First-principles data

| formula | system | functional | remark | isotropic 51V hyperfine parameter at the most spin-polarized atom in charge state +1 [MHz] |
|---|---|---|---|---|
| V on Si's site with added H near the interface of nitrided SiO2 on the polar faces of 4H-SiC | 3.1 Å into the 4H-SiC from interface 1, the Si face, (0001), of 4H-SiC against nitrided SiO2 | HSE06 | one site in one model; this method missed its lab check | -183.3 |